FeCrO3 (space group R-3), start: HSE06 / DFT (HSE06) / band gap of the HSE06 run from which G0W0 starts: 2.79 eV
CoFe2GeO6 (space group R3), start: HSE06 / DFT (HSE06) / band gap of the HSE06 run from which G0W0 starts: 2.41 eV
Li2MnHfF8 (space group I-4) / DFT (HSE06) / band gap of the HSE06 run from which G0W0 starts: 6.99 eV
Cd3Mn2O5 (space group C2/m), start: HSE06 / DFT (HSE06) / band gap of the HSE06 run from which G0W0 starts: 0.94 eV
Li2CoMn3O8 (space group R-3m) / DFT (HSE06) / band gap of the HSE06 run from which G0W0 starts: 1.92 eV
lanthanum orthochromite (space group R-3c) / DFT (HSE06) / band gap of the HSE06 run from which G0W0 starts: 4.49 eV
O3-type sodium thiochromite, start: HSE06 / DFT (HSE06) / band gap of the HSE06 run from which G0W0 starts: 2.37 eV
ilmenite-type NiMnO3, start: HSE06 / DFT (HSE06) / band gap of the HSE06 run from which G0W0 starts: 3.29 eV
ZnMn4O5 (space group I-4), start: HSE06 / DFT (HSE06) / band gap of the HSE06 run from which G0W0 starts: 1.80 eV
BaMn2O3 (space group Immm) / DFT (HSE06) / band gap of the HSE06 run from which G0W0 starts: 2.67 eV
Cd2Ni3O5 (space group R-3m), start: HSE06 / DFT (HSE06) / band gap of the HSE06 run from which G0W0 starts: 1.81 eV
sodium chromium oxide (space group I-4), start: HSE06 / DFT (HSE06) / band gap of the HSE06 run from which G0W0 starts: 2.29 eV
rhodochrosite (manganous carbonate) / DFT (HSE06) / band gap of the HSE06 run from which G0W0 starts: 5.41 eV
manganese silicon nitride (space group Pna2_1), start: HSE06 / DFT (HSE06) / band gap of the HSE06 run from which G0W0 starts: 3.87 eV
NiTeO4 (space group Pnc2), start: HSE06 / DFT (HSE06) / band gap of the HSE06 run from which G0W0 starts: 2.50 eV
strontium manganese trioxide (space group Pm-3m) / DFT (HSE06) / band gap of the HSE06 run from which G0W0 starts: 1.86 eV
FeNbF6 (space group P-1) / DFT (HSE06) / band gap of the HSE06 run from which G0W0 starts: 2.17 eV
FeCrF6 (space group R-3), start: HSE06 / DFT (HSE06) / band gap of the HSE06 run from which G0W0 starts: 3.88 eV
Zn2FeO3 (space group I-4m2), start: HSE06 / DFT (HSE06) / band gap of the HSE06 run from which G0W0 starts: 0.81 eV
Ni6SiO8 (space group Fm-3m), start: HSE06 / DFT (HSE06) / band gap of the HSE06 run from which G0W0 starts: 4.70 eV
zincblende cobaltous oxide, start: HSE06 / DFT (HSE06) / band gap of the HSE06 run from which G0W0 starts: 2.35 eV
CdMn2O3 (space group Cc), start: HSE06 / DFT (HSE06) / band gap of the HSE06 run from which G0W0 starts: 1.20 eV
Cr(OH)2 (space group C2/m), start: HSE06 / DFT (HSE06) / band gap of the HSE06 run from which G0W0 starts: 3.18 eV
ZnVF4 (space group I4_1md), start: HSE06 / DFT (HSE06) / band gap of the HSE06 run from which G0W0 starts: 2.49 eV